Task: estimate the LDA result for Ag replacing Zn (site 3 of 3) in Zn₃Mo₂O₉ in P2₁/m (1-in-6 replacement).
Answer: total magnetic moment per cell 1 Bohr magnetons and maximum local spin moment 0.424 Bohr magnetons

Task: estimate the r2SCAN result for N substituting for O (site 2 of 4) in Sc2ZnO4 in R3m (1 in 16).
Answer: total magnetic moment per cell 1 Bohr magnetons and maximum local spin moment 0.620 Bohr magnetons